Q: What does r2SCAN ΔSCF give for a defect pair of Ge-site P and an O vacancy (P_{Ge}–V_{O}) in alpha-quartz GeO2 (P3121) (charge -1, atom: Ge with 3 O at 1.77 to 1.79 Å and 1 Ge at 2.48 Å, 1.4 Å from the defect) (remark: such values missed their lab check)?
A: The initial-state Ge 2p binding-energy shift with respect to the pristine crystal is -0.31 eV.

Task: estimate the r2SCAN ΔSCF result for an Au substitutional (Au_{Ge}) in Ge (at the measured lattice, charge +1, atom: Ge with 3 Ge at 2.42 to 2.47 Å and 1 Au at 2.48 Å, 2.5 Å from the defect) (remark: such values missed their lab check; the ground state's spin is unsure; one k-point can split like atoms by about 0.3 eV).
Answer: initial-state Ge 2p binding-energy shift with respect to the pristine crystal 0.12 eV